Computed values

LDA gives Hf substituting for Au in Au in Fm-3m (1 in 27) (remark: doubtful: it includes the strain energy of another functional's geometry) a substitutional energy of -1.65 eV.